[r²SCAN] In₂PdBa (space group #63): permittivity at 633 nm (ε1) = -2.9, permittivity at 633 nm (ε2) = 13